Crystal; Symmetry; Functional; Result
radium strontium fluoride Ra2SrF6; Immm; DFT-r2SCAN; "hull distance 23 meV atom⁻¹; cohesive energy 5.22 eV/atom; D_calc 6.09 g/cm³; formation energy with SOC -4.103 eV/atom"
ScRuIn; I4mm; DFT-r2SCAN; volume per atom 18 Å³ per atom
Mg14AlBi intermetallic; Amm2; DFT-r2SCAN; "G 18.6 GPa; Young's modulus 48.6 GPa; Poisson coefficient 0.31; D_calc 2.64 g/cm³; bulk modulus B 41.6 GPa; elastic anisotropy (universal index) 0.14"
Sr2Zn2O2SeS; P3m1; DFT-r2SCAN; E(VB) − E(VB−1) 0.00 eV